{"formula": "Mo4Mn5CrCo2", "sg": "C2/m, #12", "xc": "DFT-HSE06", "mean density of states in a window of roughly ±0.4 eV centred on EF [states/eV per atom]": 0.661, "Hill shear modulus [GPa]": 113.7, "E_VRH [GPa]": 303.8, "ν_VRH": 0.337, "vL (polycrystal) [km s⁻¹]": 6.915, "shear sound speed (polycrystalline) [km s⁻¹]": 3.432}